Computed values

Task: estimate the DFT (PBEsol) result for B4 Ti3 (space group #71) (r2SCAN structure, axes a < b < c).
Answer: average carrier speed at the Fermi level 4.41 ×10⁵ m/s

Task: estimate the rev-vdW-DF2 result for the elementary step C2H2* + * → CHC* + H* on TaSi2(10-12) with Si termination (remark: not checked against measurements).
Answer: reaction energy relative to isolated adsorbed species, without coadsorbate interactions -0.10 eV

Q: What does RPBE + Boltzmann transport with electron-phonon scattering give for CsCl-type LaTl (remark: the same calculation in r2SCAN missed its lab check)?
A: The phonon contribution to the electrical resistivity at 295 K is 50.4 μΩ·cm and the EMFP at 295 K (ρλ product / phonon-limited resistivity) is 4.52 nm.

Q: What does rev-vdW-DF2 give for splitting of chemisorbed SiCl2I into adsorbed SiClI and a chlorine adatom on Si-terminated WSi2(112) with the tetragonal structure (remark: not checked against measurements)?
A: The reaction energy relative to isolated adsorbed species, without coadsorbate interactions is -0.47 eV.

Q: What does binary-encounter-Bethe (BEB) theory on Hartree-Fock orbitals with an ωB97M-V threshold give for gaseous IF5 (name: iodine pentafluoride) (remark: not checked against measurements)?
A: The total electron impact ionisation cross-section at 200 eV is 7.27 Å², the total electron impact ionisation cross-section at 500 eV is 4.89 Å² and the total electron impact ionisation cross-section at 1000 eV is 3.14 Å².

Q: What does RPBE give for tantalum metal (space group #229) (in shear on (001) along [100], other stresses relaxed)?
A: The true stress in shear at 1.4% strain is 1.00 GPa, the true stress in shear at 3.5% strain is 2.54 GPa, the true stress in shear at 7% strain is 4.76 GPa, the true stress in shear at 10.5% strain is 6.17 GPa, the true stress in shear at 14% strain is 8.31 GPa and the true stress in shear at 17.5% strain is 10.7 GPa.

Task: estimate the scalar-relativistic r2SCAN result for an isolated pair of neutral Ga and Ru atoms (lowest electronic state found, the interaction energy over the bare nuclei's repulsion) (remark: not checked against measurements).
Answer: screening function χ at an internuclear separation of 0.7 Å 0.0218, screening function χ at an internuclear separation of 0.8 Å 0.0149, screening function χ at an internuclear separation of 0.9 Å 0.0104, screening function χ at an internuclear separation of 1 Å 0.00726, screening function χ at an internuclear separation of 1.1 Å 0.00505 and screening function χ at an internuclear separation of 1.2 Å 0.00348

Q: What does PBEsol ΔSCF on r2SCAN geometries give for a vacancy–P defect pair (V_Se–P_Se) in 2H-tungsten diselenide (space group #194) (2H polytype, at the measured lattice, charge -1, atom: Se with 3 W at 2.49 to 2.51 Å, 3.5 Å from the defect) (remark: such values missed their lab check, which had only other elements)?
A: The Se 3d core-level shift relative to the perfect crystal is -0.47 eV.

Q: What does r2SCAN+rVV10 on rescaled r2SCAN geometries give for one B atom captured by the Ti monovacancy in titanium aluminide (space group #123) (B next to 4 Ti and 8 Al, including the vacancy's formation, B taken from α-rhombohedral B, removed Ti referred to the pure element) (remark: not checked against measurements; run without spin, though r2SCAN would give the crystal moments)?
A: The dissolution energy neglecting zero-point vibrations is 1.90 eV.

Q: What does r2SCAN+rVV10 give for ZrO2 (polar orthorhombic Pca2₁) doped with In on 6.25% of the cation sublattice and charge-balanced by vacancies on 1.56% of O sites ((111) film at -2% biaxial strain, one quasi-random Zr30In2O63 cell, single domain, axis 1 the long one and 3 along the polarization as counted from fluorite) (remark: not checked against measurements)?
A: The piezoelectric stress constant e33 is -1.90 C/m2, the piezoelectric stress constant e31 is -1.10 C/m2, the piezoelectric stress constant e32 is -1.81 C/m2, the piezoelectric stress constant e15 is -0.06 C/m2 and the piezoelectric stress constant e24 is 0.76 C/m2.

Q: What does HSE06 on r2SCAN geometries give for a Ga atom (neighbours O at 1.82, 1.82 and 1.89 Å; nearest metal In at 2.81 Å; 1.9 Å from the defect) with the most spin in its sphere at an O vacancy holding one H (charge 0; as H on metal; the missing O was bonded to 2 In, 1 Ga and 1 Zn; nearest metals Zn at 1.9 Å, Ga at 1.9 Å, In at 2.0 Å, In at 2.4 Å and Zn at 3.2 Å) in a-InGaZnO4 cooled at a rate of 3 × 10¹² K/s (remark: a learned potential made the glass; it may ionize in a larger cell; this form is never the stable one in HSE06)?
A: The l = 0 component of the spin population in the atom's PAW augmentation sphere is 0.066 electrons, the p-electron spin moment of the atom within its PAW sphere is 0.093 electrons and the d component of the site-projected spin magnetisation (PAW sphere) is 0.016 electrons.

Q: What does r2SCAN+rVV10//rev-vdW-DF2 give for BHN(CH3)2 on the (321) surface of molybdenum (remark: the same calculation in rev-vdW-DF2 missed its lab check)?
A: The energy of formation from BH3(g), NH3(g), CH4(g) and H2(g) is -1.83 eV.

Q: What does PBEsol + Boltzmann transport with a constant mean free path give for Ge1 Ru1 Sc1 (space group #189) (r2SCAN structure) (remark: the same calculation in r2SCAN missed its lab check; the mean Hall coefficient's sign depends on the scattering that is assumed; so anisotropic that a polycrystal's value can lie far from the mean; numerically unsure, as it hardly conducts in one direction)?
A: The ordinary Hall coefficient for B ∥ a and ωcτ ≪ 1 at 295 K (RH < 0 for electrons) is -2.99 ×10⁻¹⁰ m³/C, the ordinary weak-field Hall coefficient at 295 K with the field along the c axis (negative for electron-like carriers) is 40.6 ×10⁻¹⁰ m³/C and the ordinary Hall effect (OHE) coefficient averaged over orientations at 295 K (weak field, negative for electrons) is 11.6 ×10⁻¹⁰ m³/C.

Q: What does transition-state theory on r2SCAN+rVV10 give for the reaction PHC(CH3)3* → PH2* + CH2C(CH3)2(g) (β-hydride elimination; the group's β H atom goes to the P atom that bore the alkyl) at the two atoms of one dimer (Ge-PHC(CH3)3 and Ge-H) on otherwise hydrogen-terminated Si(001) 2x1 surface whose outermost substrate layer is Ge (2.36 nm² cell) (remark: not checked against measurements; a lower path may exist)?
A: The log₁₀ of the first-order rate constant for barrier crossing at 400 °C, in s⁻¹ is -4.6, the log₁₀ of the first-order rate constant for barrier crossing at 600 °C, in s⁻¹ is -0.2, the log₁₀ of the first-order rate constant for barrier crossing at 800 °C, in s⁻¹ is 2.5 and the log₁₀ of the first-order rate constant for barrier crossing at 1000 °C, in s⁻¹ is 4.4.

Q: What does ωB97M-V//r2SCAN+rVV10 give for Sn(NMe2)4 adsorbed on a free monolayer of MoS2 (coverage 0.72 per nm², intact) (remark: not checked against measurements)?
A: The E_slab+ads − E_slab − E_ads,free is -0.93 eV.

Q: What does a collision-limit estimate on ωB97M-V//PBE0-D3(BJ) give for the gas-phase reaction Se(iBu)2 → Se(iBu) + iBu (remark: not checked against measurements)?
A: The log10 of an upper bound on the high-pressure rate constant in s⁻¹ at 200 °C is -8.9, the log10 of an upper bound on the high-pressure rate constant in s⁻¹ at 300 °C is -3.7 and the log10 of an upper bound on the high-pressure rate constant in s⁻¹ at 400 °C is 0.0.

Q: What does r2SCAN+rVV10 give for one H2 molecule on free-standing monolayer h-BN with a four-atom hole (one N and its three neighbours) whose 6 rim atoms are replaced by O (at the transition state for passing through)?
A: The highest harmonic vibrational frequency of the guest (sheet fixed) is 4540 cm-1, the 2nd highest harmonic vibrational frequency of the guest (sheet fixed) is 589 cm-1, the 3rd highest harmonic vibrational frequency of the guest (sheet fixed) is 578 cm-1, the 4th highest harmonic frequency from the guest-only partial Hessian is 292 cm-1, the harmonic wavenumber of the guest with the sheet held still (5th highest mode, negative if imaginary) is -141 cm-1 and the imaginary wavenumber along the reaction path (frozen sheet) is 297 cm-1.

Task: estimate the r2SCAN-D4//ωB97X-D3(BJ) result for Cl atom loss from gaseous BCl3(PH3) to form BCl2(PH3) (remark: not checked against measurements).
Answer: energy required to break the bond at T = 0 K 4.25 eV

Q: What does r2SCAN-D4//ωB97X-D3(BJ) give for the gas-phase dissociative ionization e⁻ + CBr2 → CBr⁺ + Br + 2 e⁻?
A: The Eth (thermochemical, 0 K) is 11.71 eV.

Q: What does r2SCAN on r2SCAN+rVV10 geometries give for an F atom (bonded to W of the surface; one of 2 alike) of reacted SF6 (split into FS (on W) and 5 × F (on W)) on uncovered (110) face of tungsten (coverage 0.88 per nm²) (remark: other products may be lower)?
A: The Bader charge on F in the ground state is -0.65 e, the q_Bader(F) with the core hole (hole charge included) is -0.02 e and the Bader electrons gained by the adsorbate upon core-hole creation (overestimates the charge transfer) is 0.43.

Q: What does r2SCAN+rVV10 give for an isolated slab with 4 metal-atom layers built from bulk ferroelectric Pca21 ZrO2 in the (101) orientation (polar axis c, 1×2 cell, with 1 × (O²⁻ added on the positive face and O²⁻ taken off on the negative face) per 74 Å² cell) (remark: not checked against measurements; it may have no barrier to the lower form; only metastable)?
A: The interlayer spacing between cation layers 1 and 2 (numbered from the positively polarized surface) is 1.655 Å, the interlayer spacing between cation layers 2 and 3 (numbered from the positively polarized surface) is 1.891 Å and the interlayer spacing between cation layers 3 and 4 (numbered from the positively polarized surface) is 1.694 Å.

Q: What does RPBE//rev-vdW-DF2 give for CH3C(N)N on the (0001) surface of cobalt (remark: the same calculation in rev-vdW-DF2 missed its lab check)?
A: The formation energy referenced to gas-phase CH4, NH3 and H2 is 3.84 eV.

Q: What does r2SCAN+rVV10 give for a neutral Si atom on Ga's site in clean GaAs(001)-β2(2×4) (2.55 nm² cell) (remark: the reference has a trapped carrier, so it depends on that one's depth)?
A: The mean length of the Si atom's bonds to the host (in the second atomic layer (a fourfold site)) is 2.41 Å, the mean length of the Si atom's bonds to the host (in the second atomic layer (a threefold site)) is 2.37 Å and the mean distance from silicon in the sixth atomic layer to its bonded host neighbours is 2.38 Å.

Q: What does HSE06-D3(BJ)//r2SCAN+rVV10 with a CCSD(T) cluster correction give for the etch step (*O)3SiF + H2O(g) + H2O(g) → (*O)2SiF(OH) + *OH + H2O(g) (H2O breaking the Si-O back bond, with a second H2O as the proton's relay) on SiO2(101) surface in the α-cristobalite phase with a silanol number of 4.9 OH/nm² (single silanols) (1.63 nm² cell) (remark: r2SCAN+rVV10 missed its lab check on barriers; a better way to the gas may need less)?
A: The maximum energy increase from any state to any later state along the reaction path, counting desorption is 1.60 eV.